Simulation summary

Task: estimate the mBEEF result for chlorine replacing sulfur (Cl_S) (site 1 of 2) in tetragonal Y4CS3 (I4/mmm) (substituted fraction x = 1/12) (remark: doubtful: it includes the strain energy of another functional's geometry).
Answer: substitution energy 1.37 eV